Q: What does AM05 give for a neutral S vacancy in Zr2CS MAX phase (space group P63/mmc) (32-atom cell, from the pure elements) (remark: doubtful: it includes the strain energy of another functional's geometry)?
A: The defect formation enthalpy ΔH$_{f}$ is 4.11 eV.

Q: What does r2SCAN give for a neutral interstitial B atom in hcp Ag (space group P6$_{3}$/mmc) (under -0.75% of biaxial strain in the (0001) plane, 36-atom cell, from the pure elements) (remark: doubtful: it includes the strain energy of another functional's geometry)?
A: The defect formation enthalpy ΔH$_{f}$ is 2.20 eV.

Q: What does r2SCAN give for a neutral Ge vacancy defect (next to 2 Cr, 5 Ge and 3 Mo) in MoCr$_{2}$Ge$_{6}$ (space group C222) (36-atom cell, from the pure elements) (remark: doubtful: it includes the strain energy of another functional's geometry)?
A: The defect formation enthalpy ΔH$_{f}$ is -1.02 eV.

Q: What does PET-OMat-S (machine-learned potential) give for a neutral P vacancy in B4SbP3 (space group P-43m) (32-atom cell, from the pure elements)?
A: The defect formation enthalpy ΔH$_{f}$ is 5.19 eV.